Simulation summary

the reaction Mo(CH2CHCH2)Cp(CO)2* → Mo(cyclo[CCHCHCHCH])(CH2CHCH2)(CO)2* + H* on Mo(321) precovered with 10.8 O per nm² (slab area 1.67 × 10⁻¹⁴ cm² per cell) was studied in RPBE//rev-vdW-DF2 (remark: the barrier may be far too high, as the path may not begin at the reactant's lowest pose; the clean surface was searched harder than the layer; it binds differently on the clean surface), where its ΔΔE_TS (covered − clean, each vs. gas phase) equals 4.17 eV.

the reaction Rh(acac)(cod)* → Rh(cod)* + acac* on Rh(111) precovered with 11.4 Al per nm² (1.57 nm² cell, acac: acetylacetonate, cod: 1,5-cyclooctadiene) was studied in rev-vdW-DF2 (remark: this method missed its lab check on clean surfaces' barriers; the layer has a lower arrangement that the search missed; the search may have missed a lower arrangement of the layer; it binds differently on the clean surface; the clean surface's value is doubtful), where its ΔΔE_TS (covered − clean, each vs. gas phase) equals -1.75 eV.

HCOOH* → HCO* + OH* over Ru(0001) precovered with 4-isopropyltoluene at 0.6 nm⁻² (1.59 nm² cell, cymene: p-cymene) was studied in RPBE//rev-vdW-DF2 (remark: the clean surface's cell may differ in width), where its ΔΔE_TS (covered − clean, each vs. gas phase) equals 0.14 eV.